Computed values

1. Ge2Sn2STe3 (Pmmm): PET-OMAD-S (machine-learned potential) shear modulus (VRH average) 25.59 GPa, polycrystalline Young's modulus (Hill) 65.80 GPa, Voigt-Reuss-Hill Poisson ratio ν_VRH 0.286, isotropic aggregate VP 3.707 km s⁻¹, S-wave velocity of the polycrystalline material 2.030 km s⁻¹, Debye characteristic temperature from elastic data 225.6 K
2. VRbCl6 (C2/m): sX-LDA (remark: doubtful) orientationally averaged effective hole mass (harmonic average) 1.575 m₀
3. Cu2PtAl3 (P4/mmm): SevenNet-l3i5 (machine-learned potential) lowest zone-center optical phonon frequency (negative if imaginary) 55.31 cm⁻¹
4. Cu2V (Immm): r²SCAN lowest zone-center optical phonon frequency (negative if imaginary) 131.3 cm⁻¹
5. AlCoFe2C (P4/mmm), at 3 GPa: LDA (remark: doubtful) volume 9.6 Å³ per atom
6. AgNa2F3 (P-3m1): r²SCAN computed bandgap 2.26 eV
7. Fe3CoN4 (Amm2): MACE-MPA-0 (machine-learned potential) energy per atom referenced to the Pc atomic arrangement 4.992 meV/atom
8. Al2HfF8 (C2/m), -1% biaxial strain in the (010) plane: SevenNet-0 (machine-learned potential) volume 13.6 Å³ per atom
9. Pt5CuSi (P4/mmm): HSE06 formation energy from the elements -0.44 eV/atom
10. CdPbTe2 (Amm2): HSE06 density of states within about 0.2 eV of the Fermi energy 0.074 states/eV per atom
11. ScLuS2 (P-3m1): PBEsol volume 18.0 Å³ per atom
12. Sn2Pb6Se6TeS (Imm2): MS2 (remark: doubtful: it includes the strain energy of another functional's geometry) formation energy from the elements -0.46 eV/atom
13. W5Ta4Ti (P4/mmm): v2-sregTM density of states within about 0.2 eV of the Fermi energy 0.934 states/eV per atom
14. Ni3Ti (P6_3/mmc): WC (remark: doubtful: it includes the strain energy of another functional's geometry) formation energy from the elements -0.50 eV/atom; vs measured: Ni3Ti (DO24, P63/mmc): formation enthalpy = -140 kJ/mol
15. Ru2CuAl (P4/mmm): vdW-DF-C09 formation energy from the elements -0.11 eV/atom
16. HgLiRbSe2 (I-4m2): PBEsol shear modulus (VRH average) 12.81 GPa, polycrystalline Young's modulus (Hill) 32.77 GPa, C11 57.02 GPa, C12 9.21 GPa, C13 14.02 GPa